DFT results

MgBe2Te3 in #9 by r2SCAN+rVV10 -> computed minimum direct band gap 2.70 eV
cubic perovskite BaZrO3(100) by the study of adsorption in HSE06+D4 (starting from r2SCAN's structures) -> F* adsorption energy ΔE_ads (hybrid DFT, HSE06+D4) -0.201 eV
Ti2Te(100) in #62 by DFT (PBEsol) -> E_vac − EF 3.97 eV
Y2Zn2Te(01-18) in #166 by DFT (r2SCAN) -> E_vac − EF 3.85 eV